DFT results

crystal, symmetry, case, method, remark, result
Ta2AlC, No. 194, silver in an interstitial position (Ag_i), DFT-r2SCAN, not checked against measurements, E_sol(Ag) vs. bulk Ag 2.31 eV
"initially bare GaN(10-10), after replacing 2 N by 3 O at 2.0 places per nm²", -, "reaction 2 N(surface) + 3 H2O(g) → 3 O(surface) + 2 NH3(g), simulation cell with a 0.99 nm² cross-section parallel to the surface", r2SCAN+rVV10, not checked against measurements, ΔE_r averaged over coverage from 0 to this value -3.26 eV; interval-averaged reaction energy (coverage from 1.0/nm² to the current coverage) -3.36 eV
O vacancy in the near-interface region of amorphous Al2O3 on a single WSe2 layer, -, "2.1 Å from interface 2 in a-Al2O3, coordinated by 3 Al", HISS, one site in one model; shallow levels aren't counted; a lower structure may be missing, lowest-energy charge state when the Fermi level lies at the monolayer WSe2 valence-band edge 2 e; equilibrium charge state (E_F at the 1L-WSe2 CBM) 0.00 e
IrO2, No. 136, "iron-on-oxygen substitution (Fe_O), rich limits from the elemental reference phases or the onset of spontaneous vacancy formation, neglecting secondary compound phases", optB86b-vdW on r2SCAN geometries, not checked against measurements, "defect formation energy of dissolved Fe, Ir-rich chemical potentials, bulk Fe reference 3.16 eV; defect formation energy of dissolved Fe, O-rich chemical potentials, bulk Fe reference 4.58 eV"